r2SCAN on HSE06 geometries run on Si-I, Fe on a lattice site, charge 0, spin 2, about Cs symmetry, nucleus: Fe with 4 Si at 2.39 to 2.44 Å, part of the defect and with the most spin (remark: transition-metal guests' couplings missed their lab check; the orbital term is left out, and may be large) finished: isotropic ⁵⁷Fe hyperfine coupling a = -0.29 MHz, axial ⁵⁷Fe hyperfine coupling b (A∥ = a + 2b) = -1.17 MHz
DD-PBE0 on HSE06 geometries run on alpha-GaN, Fe atom occupying a Ga lattice site, charge -1, spin 2, about Cs symmetry, nucleus: Fe with 4 N at 2.03 to 2.06 Å, part of the defect and with the most spin (remark: transition-metal guests' couplings missed their lab check; the orbital term is left out, and may be large) finished: isotropic ⁵⁷Fe hyperfine coupling a = -13.8 MHz, axial ⁵⁷Fe hyperfine coupling b (A∥ = a + 2b) = 5.69 MHz
r2SCAN on HSE06 geometries run on anatase TiO2 [I4_1/amd], Fe atom occupying a Ti lattice site, charge +2, spin 2, about Cs symmetry, nucleus: Fe with 6 O at 1.78 to 1.90 Å, part of the defect and with the most spin (remark: transition-metal guests' couplings missed their lab check; a lower, rearranged state exists; the orbital term is left out, and may be large) finished: isotropic ⁵⁷Fe hyperfine coupling a = -10.3 MHz, axial ⁵⁷Fe hyperfine coupling b (A∥ = a + 2b) = 0.35 MHz
DD-PBE0 on HSE06 geometries run on 4H-SiC, Fe at an interstitial site, 4H polytype, charge -1, spin 1/2, about C1 symmetry, nucleus: Fe with 4 C at 1.98 to 2.02 Å and 6 Si at 2.19 to 2.27 Å, part of the defect and with the most spin (remark: transition-metal guests' couplings missed their lab check; the orbital term is left out, and may be large) finished: isotropic ⁵⁷Fe hyperfine coupling a = -13.7 MHz, axial ⁵⁷Fe hyperfine coupling b (A∥ = a + 2b) = 13.5 MHz
PBEsol on HSE06 geometries run on monoclinic Ga2O3, pair made of a Fe atom occupying a Ga lattice site and H at an interstitial site, charge +1, spin 5/2, on the Ga site with 6 O at a mean 2.00 Å, about Cs symmetry, nucleus: Fe with 6 O at 1.92 to 2.16 Å, part of the defect and with the most spin (remark: transition-metal guests' couplings missed their lab check; the orbital term is left out, and may be large) finished: isotropic ⁵⁷Fe hyperfine coupling a = -15.6 MHz, axial ⁵⁷Fe hyperfine coupling b (A∥ = a + 2b) = -0.21 MHz
r2SCAN on HSE06 geometries run on beta-Si3N4 [P63/m], Fe on Si's site, charge +1, spin 5/2, about Cs symmetry, nucleus: Fe with 4 N at 1.84 to 2.00 Å, part of the defect and with the most spin (remark: transition-metal guests' couplings missed their lab check; a state with opposed spins is lower; not HSE06's ground state; the orbital term is left out, and may be large) finished: isotropic ⁵⁷Fe hyperfine coupling a = -7.99 MHz, axial ⁵⁷Fe hyperfine coupling b (A∥ = a + 2b) = -2.09 MHz
HSE06 run on alpha-quartz SiO2 [P3221], Fe on Si's site, charge 0, spin 2, about C2 symmetry, nucleus: Fe with 4 O at 1.74 to 1.76 Å, part of the defect and with the most spin (remark: transition-metal guests' couplings missed their lab check; the orbital term is left out, and may be large) finished: isotropic ⁵⁷Fe hyperfine coupling a = -15.6 MHz, axial ⁵⁷Fe hyperfine coupling b (A∥ = a + 2b) = 3.10 MHz
HSE06 run on Si2N2O [Cmc21], Fe on Si's site, charge -2, spin 2, about C1 symmetry, nucleus: Fe with 1 O at 1.88 Å and 3 N at 1.98 Å, part of the defect and with the most spin (remark: transition-metal guests' couplings missed their lab check; the orbital term is left out, and may be large) finished: isotropic ⁵⁷Fe hyperfine coupling a = -16.3 MHz, axial ⁵⁷Fe hyperfine coupling b (A∥ = a + 2b) = 5.42 MHz
r2SCAN on HSE06 geometries run on rutile SnO2, Fe atom occupying a Sn lattice site, charge -1, spin 5/2, about D2h symmetry, nucleus: Fe with 6 O at 2.04 to 2.05 Å, part of the defect and with the most spin (remark: transition-metal guests' couplings missed their lab check; the orbital term is left out, and may be large) finished: isotropic ⁵⁷Fe hyperfine coupling a = -16.9 MHz, axial ⁵⁷Fe hyperfine coupling b (A∥ = a + 2b) = -0.11 MHz
PBEsol on HSE06 geometries run on α-Al2O3 [R-3c], interstitial Fe, charge -1, spin 1/2, about C1 symmetry, nucleus: Fe with 3 O at 1.86 to 2.08 Å and 3 Al at 2.14 to 2.26 Å, part of the defect and with the most spin (remark: transition-metal guests' couplings missed their lab check; this charge is never the stable one; the orbital term is left out, and may be large) finished: isotropic ⁵⁷Fe hyperfine coupling a = -22.8 MHz, axial ⁵⁷Fe hyperfine coupling b (A∥ = a + 2b) = -17.8 MHz
HSE06 run on m-ZrO2, Fe atom occupying a Zr lattice site, charge +2, spin 3, about C1 symmetry, nucleus: Fe with 6 O at 1.80 to 2.21 Å, part of the defect and with the most spin (remark: transition-metal guests' couplings missed their lab check; the orbital term is left out, and may be large) finished: isotropic ⁵⁷Fe hyperfine coupling a = -8.62 MHz, axial ⁵⁷Fe hyperfine coupling b (A∥ = a + 2b) = 2.24 MHz
HSE06 run on bixbyite In2O3, Fe atom occupying an In lattice site, charge 0, spin 5/2, on the In site with 6 O at a mean 2.19 Å, about C2 symmetry, nucleus: Fe with 6 O at 2.02 to 2.16 Å, part of the defect and with the most spin (remark: transition-metal guests' couplings missed their lab check; the orbital term is left out, and may be large) finished: isotropic ⁵⁷Fe hyperfine coupling a = -21.0 MHz, axial ⁵⁷Fe hyperfine coupling b (A∥ = a + 2b) = -0.05 MHz